DFT results

crystal & system & theory & remark & dissociation energy at 0 K [eV] \\
\hline
anion fragmentation (MgCl(SH)⁻ → MgCl + SH⁻, gas phase) & - & ωB97M-V//ωB97X-D3(BJ) & not checked against measurements & 2.20 \\
gas-phase dissociation SeH(SMe)⁻ → SeH⁻ + SMe & - & ωB97M-V//ωB97X-D3(BJ) & not checked against measurements & 0.85 \\
loss of NCO from gas-phase Zr(NCO)$_{4}$⁺ to form Zr(NCO)$_{3}$⁺ & - & ωB97M-V//ωB97X-D3(BJ) & not checked against measurements & 1.72 \\
gas-phase dissociation Co(CO)2(NO)(CNMe)⁺ → Co(CO)2(CNMe) + NO⁺ & CNMe: methyl isocyanide & ωB97M-V//ωB97X-D3(BJ) & not checked against measurements; spin-contaminated & 4.29 \\
gas-phase dissociation Y(EtCp)⁻ → Y + EtCp⁻ & - & ωB97M-V//ωB97X-D3(BJ) & not checked against measurements; an atom's spin-orbit lowering may be too small & 2.63 \\
gas-phase dissociation YCl2(SMe)⁺ → YCl(SMe)⁺ + Cl & - & ωB97M-V//ωB97X-D3(BJ) & not checked against measurements & 2.89 \\
gas-phase dissociation AlMe2(NHMe)⁻ → AlMe(NHMe)⁻ + CH3 & - & ωB97M-V//ωB97X-D3(BJ) & not checked against measurements; the ion is at best metastable & 2.25 \\
gas-phase dissociation SnCl3(StBu)⁻ → SnCl2(StBu) + Cl⁻ & - & ωB97M-V//ωB97X-D3(BJ) & not checked against measurements & 2.07 \\
cleavage of free CH$_{2}$Cl⁺ into CH$_{2}$ and Cl with the charge retained on the Cl fragment & - & ωB97M-V//ωB97X-D3(BJ) & not checked against measurements & 8.42 \\
unimolecular decomposition of the free CrOF cation to F + CrO⁺ & - & ωB97M-V//ωB97X-D3(BJ) & not checked against measurements & 4.22 \\
gas-phase dissociation SnMe3(OMe)⁻ → SnMe3⁻ + OCH3 & - & ωB97M-V//ωB97X-D3(BJ) & not checked against measurements; the ion is at best metastable & 1.56 \\
gas-phase dissociation Zr(MeCp)2(OMe)⁻ → Zr(MeCp)(OMe)⁻ + MeCp & - & ωB97M-V//ωB97X-D3(BJ) & not checked against measurements; a ground state's spin is unsure; more diffuse functions might bind the anion more & 4.16 \\